{"compound": "baddeleyite (zirconia)", "system": "Ta–Al defect pair (Ta_Zr–Al_Zr), charge -1, spin 1/2, about C1 symmetry, nucleus: Zr with 7 O at 2.04 to 2.28 Å, 3.4 Å from the atom with the most spin", "method": "HSE06", "remark": "hardly checked against measurements for such a metal; the isotropic part is numerically unsure by about 3 MHz; the isotropic part lacks core polarization", "smallest-magnitude principal value of the ⁹¹Zr hyperfine tensor [MHz]": -12.5, "intermediate-magnitude principal value of the ⁹¹Zr hyperfine tensor [MHz]": -13.9, "⁹¹Zr principal hyperfine coupling constant of largest magnitude [MHz]": -14.8}